First-principles data

Within PBEsol on HSE06 geometries, a vacant germanium site next to a hydrogen interstitial defect in rutile GeO₂ (P4₂/mnm, No. 136) (charge -2, spin 1/2, about Cs symmetry, nucleus: Ge with 6 O at 1.78 to 1.95 Å, 3.37 Å from the atom with the most spin, mean of 2 alike) is found to have a quadrupole coupling eQVzz/h of ⁷³Ge of 39.8 MHz and a net spin on the atom (in its Voronoi cell) of -0.001 electrons.